Computed values

trigonal Co2Ni (P-3m1) | vdW-DF2 | magnetization M 1.27 μ_B/atom
tetragonal Nb2ZrTiO8 (I4/mmm) | DFT (PBEsol) | magnetization M 0.03 μ_B/atom